DFT results

cubic GaMo4Se8 by GGA-PBE (remark: doubtful: it includes the strain energy of another functional's geometry) => ΔH_f -0.57 eV/atom
WPb3O5BrCl in Cmcm, No. 63, -3% (010) biaxial strain, out-of-plane dimension fixed by r²SCAN => average nearest-neighbor distance 2.217 Å, shortest bond length from Br to its first coordination sphere 3.035 Å, maximum distance from Br to its first-shell neighbors 3.052 Å